Simulation summary

compound	method	charge state with the lowest formation energy at midgap EF [e]	highest thermodynamically stable charge state [e]	most negative stable charge state [e]
Ge adsorbed on free-standing single-layer 2H-MoSe2	HSE06 hybrid DFT	0.00	2	0.00